Computed values

When double perovskite Ba2MnMoO6 [Fm-3m, #225] is calculated with r2SCAN, the band-edge d-orbital character (lesser of donor at the valence edge and acceptor at the conduction edge) is 57 %.